DFT results

With ωB97M-V/SMD//B3LYP-D4, we obtain for wet-chemical oxidation of the Si-H bond in SiF3-H with aqueous PAA (peracetic acid) (3 extra explicit H2O, [etchant] = 1 M, multistep oxidation pathway) (remark: this method missed its lab check) an electronic energy of the pre-reaction complex with respect to the separated reactants of -19.6 kJ mol⁻¹, a ΔE_elec of TS1 (Si–O formation, H transfer) vs. separated reactants of -19.9 kJ mol⁻¹, an E_elec rel. to isolated reactants (INT, adduct) of -35.1 kJ mol⁻¹ and an electronic energy of the product complex relative to the isolated reactants of -507.8 kJ mol⁻¹. Calculations on interstitial Nb in niobium disilicide (P6222, hexagonal) with DFT (PBEsol) (remark: not checked against measurements) yield a defect formation energy (effective), E_f^eff, for the on-stoichiometry crystal at 300 °C of 5.88 eV. With rev-vdW-DF2, we obtain for solid Ru(C5H4Cl)(C5H5) (C5H4Cl has SMILES Clc1cc[cH-]c1) (hypothetical P21/c molecular crystal with the packing of its Fe counterpart, primitive cell with Z = 8, disorder represented by an ordered model) an average ruthenium–carbon bond length of 2.183 Å, a shortest intermolecular C···H distance of 2.63 Å, a shortest intermolecular Cl···H distance of 2.75 Å, a shortest intermolecular d(H···H) of 2.29 Å and a shortest intermolecular Ru···C distance of 4.14 Å. With LAK ΔSCF on r2SCAN geometries, we obtain for an O atom (neighbours Ga at 1.90 Å (which has 4 O), Zn at 1.99 Å (4 O), Zn at 2.19 Å (5 O), In at 2.25 Å (6 O)) in InGaZnO4 (amorphous, quench rate = 3 K/ps) (pristine, quenched model 2) (remark: not checked against measurements; a learned potential made the glass) an O 1s core-level binding energy shift relative to the O average in the defect-free film of 0.46 eV. Calculations on the removal of one surface atom as ZnCl2(g) on hydroxylated wurtzite ZnO(0001), with 5.6 bridging OH per nm², after replacing 5.5 OH per nm² by Cl (1.08 nm² cell) with r2SCAN+rVV10 (remark: not checked against measurements; an upper bound; the polar slab has an unscreened field) yield a lowest removal energy found among the sites, with any ligands supplied by the surface of 3.86 eV. Calculations on L12 Pt3In (Pm-3m) (r2SCAN structure) with HSE06 + Boltzmann transport with a constant mean free path (remark: the same calculation in r2SCAN missed its lab check) yield an apparent charge-carrier density from the modulus of the mean Hall constant at 295 K of 2.17 ×10²² cm⁻³ and a Hall mobility per nm of mean free path at 295 K of 2.83 cm²/Vs. Calculations on S at a vacancy trap on the Ni sublattice of nickel monoaluminide (Pm-3m, cubic) with RPBE on rescaled r2SCAN geometries (remark: not checked against measurements) yield a base-10 logarithm of the number of vacancies per host atom needed to bind half of the sulfur atoms at 100 °C of -32.6, a base-10 logarithm of the number of vacancies per host atom needed to bind half of the sulfur atoms at 400 °C of -18.1 and a base-10 logarithm of the number of vacancies per host atom needed to bind half of the sulfur atoms at 800 °C of -11.4. With optB88-vdW//rev-vdW-DF2, we obtain for the dissociation of SiH2N(C(CH3)(NCH3))(CH3)* into Me-amd* and SiH2* on Si-terminated CoSi2(111) (Me-amd: N,N'-dimethylacetamidinate) (remark: not checked against measurements) a reaction energy at infinite separation of the adsorbed species of 0.35 eV. Calculations on the complex formed by a substitutional As dopant and a substitutional Zn dopant in diamond cubic silicon (Fd-3m, cubic) (ground-state configuration in each charge state) with HSE06 hybrid DFT yield a minimum principal component of the elastic dipole tensor for q = 0 (positive = expansive) of -1.8 eV, a second-largest principal component of the elastic dipole tensor for charge state 0 (positive if the defect expands the lattice) of 5.4 eV and an elastic dipole tensor, max. principal value (q = 0, > 0 for expansion) of 5.4 eV. With a collision-limit estimate on r2SCAN-D4//PBE0-D3(BJ), we obtain for the gas-phase reaction CrCp2 → CrCp + Cp (remark: not checked against measurements; a ground state's spin is unsure) an upper limit of log10 k∞ (k∞ in s⁻¹) at 200 °C of -22.7, an upper limit of log10 k∞ (k∞ in s⁻¹) at 300 °C of -15.2 and an upper limit of log10 k∞ (k∞ in s⁻¹) at 400 °C of -9.9. With scalar-relativistic r2SCAN, we obtain for an isolated system of one neutral nitrogen atom and one neutral aluminum atom (different orbitals for different spins, lowest state found) a ⟨S**2⟩ at r = 0.07 Å of 2.00, a ⟨S**2⟩ at r = 0.1 Å of 2.00, a ⟨S**2⟩ at r = 0.125 Å of 0.57, a ⟨S**2⟩ at r = 0.15 Å of 0.00, a ⟨S**2⟩ at r = 0.2 Å of 0.00 and a ⟨S**2⟩ at r = 0.25 Å of 0.00. With r2SCAN+rVV10, we obtain for the reaction O-H* + O-ZnEt* → (O)2Zn* + C2H6 (later ligand exchange; following O-H* + ZnEt2 → O-ZnEt* + C2H6; the grafted Zn is bonded to one O and two OH of the surface) on hydroxylated α-Al2O3 substrate, (0001) face, bridging OH site density 15.3 nm⁻² (A = 1.37 nm² per surface cell) (remark: this method missed its lab check on barriers) an E_act of 1.36 eV and a reverse activation barrier measured from the adsorbed final state of 1.27 eV. Calculations on an isolated pair of neutral Al and Si atoms (lowest electronic state found, relative to the separate atoms) with scalar-relativistic PBE0 (remark: not checked against measurements) yield an E_int at R = 0.125 Å of 9377.8 eV, an E_int at R = 0.15 Å of 6911.6 eV, an E_int at R = 0.2 Å of 4067.0 eV, an E_int at R = 0.25 Å of 2558.3 eV, an E_int at R = 0.3 Å of 1703.2 eV and an E_int at R = 0.35 Å of 1195.7 eV. With harmonic transition-state theory on rev-vdW-DF2, we obtain for the CH2C(C)CH2 + O → CH2C(C)CH + OH reaction with all species adsorbed on Ru(0001) (remark: this method missed its lab check on barriers) a log10 k_fwd (s⁻¹ per site, unit coverages) at 200 °C of -3.6, a log10 k_fwd (s⁻¹ per site, unit coverages) at 300 °C of -0.6, a log10 k_fwd (s⁻¹ per site, unit coverages) at 400 °C of 1.4 and a common logarithm of the rate constant of the back reaction in s⁻¹ per site, at 300 °C and unit coverages of 5.8. Calculations on an In atom (bonded to 5 O; 3.31 Å from the defect) at an O vacancy (charge 0; the missing O was bonded to 2 In and 1 Zn; nearest metals In at 1.7 Å, Zn at 1.8 Å, In at 1.9 Å, In at 3.3 Å and Zn at 3.3 Å) in amorphous In-Ga-Zn oxide (In:Ga:Zn = 3:1:1) with r2SCAN meta-GGA (remark: not checked against measurements; a learned potential made the glass; it may ionize in a larger cell; includes a lasting rearrangement of the glass; with the core hole its sign may differ) yield an initial-state chemical shift of the In 1s binding energy from its mean in the defect-free film of 0.09 eV and a ΔEB(In 1s, initial state) with respect to the same site in the defect-free cell of 0.13 eV. With transition-state theory on r2SCAN+rVV10, we obtain for the reaction [C2H5O]* + Hf(OtBu)4 → OtBu* + [C2H5O]Hf(OtBu)3 (Hf(OtBu)4 = tetrakis(tert-butoxo)hafnium) at a full inhibitor layer of ethanol (bound by EtOH → C2H5O* + ½ H2; 4.7 per nm²), less one molecule per cell, on Cu(111) (clean surface) (at a gas pressure of 10 Pa, in a 1.48 nm² simulation cell) (remark: not checked against measurements; from a constrained structure, not a true saddle; with estimated vibrations) a log10 of the net turnover frequency in s⁻¹ at 150 °C, neglecting competing reactions of -8.7, a log10 of the net turnover frequency in s⁻¹ at 250 °C, neglecting competing reactions of -7.9 and a log10 of the net turnover frequency in s⁻¹ at 350 °C, neglecting competing reactions of -7.3. Calculations on an excess chlorine atom in a-TaN (mean of the model structures) with r2SCAN meta-GGA (remark: not checked against measurements; a most stable site has a host atom moved to another place, and a lower one may have been missed; the glass itself settled at a site, which makes this unsure; a learned potential made the glass) yield a zero-point correction to the solution energy at the most stable site (from Cl2 gas) of 0.04 eV. Calculations on SiH3(NMe2) adsorbed on α-cristobalite SiO2(101) with 4.9 F per nm² (coverage 0.61 per nm², intact) with rev-vdW-DF2//r2SCAN+rVV10 (remark: not checked against measurements) yield an adsorption energy, negative when adsorption is favourable of -0.33 eV. Calculations on the reaction O-H* + HfCp(OMe)3 → O-Hf(OMe)3* + CpH (HfCp(OMe)3 = (cyclopentadienyl)trimethoxohafnium) on hydroxylated ZrO2(-111) in the monoclinic phase, with 4.5 bridging OH/nm² (at a gas pressure of 10 Pa, in a 1.33 nm² simulation cell) with transition-state theory on rev-vdW-DF2//r2SCAN+rVV10 (remark: this method missed its lab check on sticking probabilities) yield a log10 of the rate constant of the reverse reaction in s⁻¹ at 250 °C of 6.0 and a log10 of the reaction probability at 250 °C of 0.0. With detailed balance with unit sticking on optB88-vdW//rev-vdW-DF2, we obtain for SiI2 adsorbed on Ni/Si-terminated NiSi(111) (remark: the same calculation in rev-vdW-DF2 missed its lab check on binding energies; the surface itself rearranges; a bond is so stretched that an adsorbate may be little more than its pieces; some starts fell apart, so it may be short-lived) a log10 of the desorption rate constant in s⁻¹ at 200 °C of -10.0, a log10 of the desorption rate constant in s⁻¹ at 300 °C of -5.3 and a log10 of the desorption rate constant in s⁻¹ at 400 °C of -2.0. Calculations on a C atom (bonded to 4 Si at 1.85 to 1.92 Å; 3.1 Å from the defect's centre; 5.3 Å into the 4H-SiC from the interface) at a C vacancy (charge +2; 3.8 Å into the 4H-SiC from the interface) in a stack of SiO2/4H-SiC(11-20) stack with r2SCAN ΔSCF on HSE06 geometries (remark: atoms' shifts narrowly missed their lab check; one small model of the interface) yield a C 1s BE shift (reference: mean peak position inside defect-free 4H-SiC) of 1.04 eV. With scalar-relativistic PBE0, we obtain for an isolated system of one neutral manganese atom and one neutral indium atom (lowest electronic state found, relative to the separated-atom limit) (remark: not checked against measurements) an E_int at R = 2.2 Å of 0.662 eV, an E_int at R = 2.4 Å of -0.228 eV and an E_int at R = 2.6 Å of -0.602 eV. Calculations on the etch step Br2(g) → Br (on 1 Hf) + Br (on 2 Hf and 1 O) (Br2 breaking its Br-Br bond) on bare amorphous HfO2 (1.19 nm² cell) with transition-state theory on rev-vdW-DF2//r2SCAN+rVV10 (remark: not checked against measurements; a lower path may exist; one patch of a glass that a learned potential made) yield a log10 of the rate constant of crossing the barrier in s⁻¹ from the start of the path, 25 °C of 8.4, a log10 of the rate constant of crossing the barrier in s⁻¹ from the start of the path, 250 °C of 10.2 and a log10 of the rate constant of crossing the barrier in s⁻¹ from the start of the path, 600 °C of 11.1. With r2SCAN+rVV10, we obtain for the reaction Ru(tmm)(CO)3 → Ru(tmm)(CO)2* + CO* (and then CO leaves to the gas; Ru(tmm)(CO)3 = tricarbonyl(trimethylenemethane)ruthenium) on disordered RuO2/Ru(0001) with 3.8 OH nm⁻², a stand-in for ruthenium's native oxide (A = 1.57 nm² per cell) (remark: this method missed its lab check on barriers; one patch of a glass that a learned potential made) a ΔE‡ relative to the separated reactants of 0.23 eV. With ωB97M-V//ωB97X-D3(BJ), we obtain for the gas-phase dissociation MnCp(OH)⁺ → Mn(OH)⁺ + Cp (remark: not checked against measurements) a D(0 K) of 2.94 eV. Calculations on the gas-phase reaction Ga(hmds)3 → Ga(hmds)2 + hmds (hmds: bis(trimethylsilyl)amido) with ωB97M-V//PBE0-D3(BJ) (remark: not checked against measurements) yield a bond dissociation energy at 298 K (as an enthalpy) of 403.1 kJ mol⁻¹, a reaction free energy at 298 K and 1 bar of 318 kJ mol⁻¹, a reaction free energy at 500 K and 1 bar of 260 kJ mol⁻¹ and a reaction free energy at 700 K and 1 bar of 204 kJ mol⁻¹. Calculations on an isolated system of one neutral phosphorus atom and one neutral lanthanum atom (lowest electronic state found, relative to the separated-atom limit) with scalar-relativistic r2SCAN (remark: not checked against measurements) yield an E_int at R = 0.25 Å of 8789.2 eV, an E_int at R = 0.3 Å of 5825.5 eV, an E_int at R = 0.35 Å of 3928.5 eV, an E_int at R = 0.4 Å of 2742.5 eV, an E_int at R = 0.45 Å of 1986.3 eV and an E_int at R = 0.5 Å of 1483.7 eV. With RPBE + transition-state theory with a kT/h prefactor, we obtain for a silicon dangling bond back-bonded to three silicon atoms near the interface of HfO2 with Si(001) (0.7 Å into the Si from interface 2, the lower (001) face of Si against HfO2, total charge 0, reaction: Si-H → bare Si + H in a nearby bond) (remark: one path at one site in one model; the products have a lower arrangement; the same calculation in HSE06 missed its lab check) a log10(k_rev/s⁻¹) with zero-point energy correction at 125 °C of 8.3 and a log10(k_rev/s⁻¹) with zero-point energy correction at 400 °C of 10.4. With HSE06 on r2SCAN+rVV10 geometries, we obtain for orthorhombic (oIII, Pca2_1) Hf0.5Zr0.5O2 with 3.12% of its oxygen sites left vacant without charge compensation (zero stress, single Hf16Zr16O62 SQS cell, homogeneous polarization switching with polar and spacer layers interchanged) a theoretical bandgap (at the transition state) of 2.0 eV. With r2SCAN+rVV10, we obtain for lanthanum-doped wurtzite AlN (33.3% of cation sites) ((0001) layer biaxially strained by -3%, one quasi-random Al32La16N48 structure, one polar domain) (remark: not checked against measurements) an elastic constant C11 of 226 GPa, an elastic constant C12 of 138 GPa, an elastic constant C13 of 107 GPa, an elastic constant C33 of 226 GPa and an elastic constant C44 of 38 GPa. Calculations on the gas-phase protolysis Ru(C2H5)Cp(CO)2 + CH3CH(CH3)OH → Ru(CH3CH(CH3)O)Cp(CO)2 + C2H6 with ωB97M-V//ωB97X-D3(BJ) (remark: this method missed its lab check on activation energies) yield an enthalpy barrier at 298 K with respect to the free reactants on the singlet potential energy surface of 209.4 kJ mol⁻¹. Calculations on an O atom (bonded to 3 Ga; to 4 Ga without the defect; 2.62 Å from the defect) at interstitial H (charge -1; as H on metal; nearest metals Ga at 1.6 Å, Ga at 2.3 Å, Ga at 2.6 Å, Ga at 2.7 Å and Ga at 3.1 Å) in Ga2O3 in the amorphous phase with HSE06 on r2SCAN geometries (remark: such values missed their lab check; a learned potential made the glass; usually not the lowest form at this charge; includes a lasting rearrangement of the glass) yield a ¹⁷O QCC (C_Q) of 4.75 MHz.